{"compound": "CdN₂Si", "space_group": "I4̄2d", "system": "under biaxial strain of +1.2% in the (001) plane", "method": "optB88-vdW", "V/N [Å^3/atom]": 12.2}